DFT results

Crystal  System  Theory  Remark  Out-of-plane electric field in the film (negative if it opposes the polarization) [MV/cm]
Pt(111)/w-Al0.67Sc0.33N(0001)/Pt(111) capacitor in short circuit  8 cation planes thick, ordered alloy with zigzag chains of the rarer cation, fcc Pt strained to fit the film, single domain, with In in place of all the outermost cations at its top interface, polarized away from the top interface  PBEsol on r2SCAN+rVV10 geometries  not checked against measurements; an interface reacted  -2.2
MFM capacitor at V = 0 (film: Pca21 Hf0.5Zr0.5O2 (001), both electrodes: TiN (111) with Ti termination)  8 cation planes thick, ordered alloy, rock-salt TiN strained to fit the film, abrupt single-domain model, polarization counted from cubic fluorite, with Sc in place of all the outermost cations and 1/2 O removed for each outermost cation at its top interface, polarized away from the top interface  TASK on r2SCAN+rVV10 geometries  not checked against measurements; the film became distorted at an interface  -9.5
(001)-oriented tetragonal P4mm BaTiO3 sandwiched between SrO-terminated SrRuO3(001) (bottom) and Ir(001) (top), with the electrodes shorted  17 cation planes, TiO2-terminated, cubic perovskite SrRuO3 and fcc Ir electrodes strained to the film, abrupt single-domain model, P down, away from the top interface  TASK on r2SCAN+rVV10 geometries  not checked against measurements; sensitive to spin; a band edge is near the Fermi level in r2SCAN+rVV10, so carriers may spill into the film  -0.9
short-circuited W(110)/Hf0.5Zr0.5O2(001)/W(110) capacitor with a polar Pca2_1 film  film 8 cation planes thick, ordered alloying, bcc W at the film's in-plane lattice constant, sharp monodomain, cubic fluorite reference for P, Ti monolayer substituting the top electrode's film-side first plane, polarization pointing from the top interface toward the bottom  RPBE on r2SCAN+rVV10 geometries  not checked against measurements  4.7